- RhSi in Pnma, (101) surface, outer planes as cut: Si/Si/Si/Rh2 at depths of 0.0/1.1/1.6/1.8 Å, axes: 5.6 × 3.1 × 6.4 Å: optB88-vdW//rev-vdW-DF2 (remark: not checked against measurements) vacuum work function 5.15 eV
- non-crystalline In–Ga–Zn oxide with [In]:[Ga]:[Zn] = 1:2:1, O atom (bonded to 2 In and 2 Ga; 2.95 Å from the defect) at interstitial H (charge -1; as H on metal; nearest metals Zn at 1.7 Å, Ga at 1.9 Å, Ga at 2.5 Å, Ga at 2.8 Å and Zn at 3.1 Å): LAK on r²SCAN geometries (remark: such values missed their lab check; a learned potential made the glass; usually not the lowest form at this charge; includes a lasting rearrangement of the glass) ¹⁷O NMR quadrupolar coupling parameter C_Q 2.90 MHz
- gas-phase dissociation Nb(O)Me3⁻ → Nb(O)Me2 + CH3⁻: ωB97M-V//ωB97X-D3(BJ) (remark: not checked against measurements) D(0 K) 3.76 eV
- gas-phase reaction RhCp(CO)(py) → RhCp(py) + CO, py: pyridine: a collision-limit estimate on ωB97M(2)//PBE0-D3(BJ) (remark: not checked against measurements) log10(k∞,max/s⁻¹) at 200 °C 4.4, log10(k∞,max/s⁻¹) at 300 °C 6.7, log10(k∞,max/s⁻¹) at 400 °C 8.3
- non-crystalline In–Ga–Zn oxide with [In]:[Ga]:[Zn] = 3:1:2, Zn atom (bonded to 4 O; to 5 O without the defect; 2.52 Å from the defect) at interstitial H (charge +1; as a hydroxyl; nearest metals In at 2.5 Å, Zn at 2.5 Å, Zn at 2.5 Å, Ga at 2.7 Å and Ga at 3.0 Å): LAK on r²SCAN geometries (remark: such values missed their lab check; a learned potential made the glass) C_Q(⁶⁷Zn) 15.7 MHz
- *RuCl(CO)3 + *AlH3Cl → *RuHCl(CO)3 + *AlH2Cl on Al-terminated RuAl(100): RPBE//rev-vdW-DF2 (remark: this method puts whole depositions too far uphill) reaction energy for separately adsorbed reactants and products 0.27 eV
- the reaction CNC(CH2)NC* → CH2CNC* + CN* on Ru(0001) precovered with 9.8 O per nm², 1.02 nm² cell: r²SCAN+rVV10//rev-vdW-DF2 (remark: not checked against measurements) reaction energy for separately adsorbed reactants and products 0.78 eV
- fifth transition state in the aqueous cleavage of the Si-O bond of SiF3-OSi(OH)3 (a cluster model of SiO2) by H2PO4⁻, 3 further explicit waters, etchant at 1 mol/L, associative path; at this point: Si-O breaks: B3LYP-D4/C-PCM Si(central)–O(leaving) bond length 2.482 Å, modulus of the imaginary frequency ωi 34 cm-1
- near-interface Ge dangling bond with three Ge back-bonds at GeO2/Ge(001), 0.9 Å into the Ge from interface 1, total charge 0, reaction: Ge• + HF → Ge-F + H: r²SCAN + transition-state theory with a kT/h prefactor (remark: one path at one site in one model; a route with other bond changes is lower; may include a change elsewhere in the stack; not checked against measurements) log10(k_forward [s⁻¹]), ZPE included, at 125 °C -7.0, log10(k_forward [s⁻¹]), ZPE included, at 400 °C 1.3
- non-crystalline In–Ga–Zn oxide with [In]:[Ga]:[Zn] = 5:1:6, O vacancy (charge +1; the missing O was bonded to 4 Zn; nearest metals Zn at 1.8 Å, Zn at 1.8 Å, Zn at 1.9 Å, Zn at 2.1 Å and Ga at 3.4 Å): HSE06 (remark: not checked against measurements; a learned potential made the glass; it may ionize in a larger cell) energy relative to the average of the two neighboring charge states (positive if this form is never stable) 0.41 eV
- gaseous SeO2⁻, doublet, anion of: selenium dioxide: ωB97X-D3(BJ) Se(center)–O(ligand) distance 1.663 Å, O–Se–O angle 112 deg
- an adlayer of N(CH3)3 on Al-terminated Ni2Al3(10-11), 1.21 nm² cell: rev-vdW-DF2 (remark: not checked against measurements) integral adsorption energy per adsorbate at 0.8 nm⁻² (negative if bound) -1.11 eV, integral adsorption energy per adsorbate at 1.7 nm⁻² (negative if bound) -1.04 eV, integral adsorption energy per adsorbate at 2.5 nm⁻² (negative if bound) -0.98 eV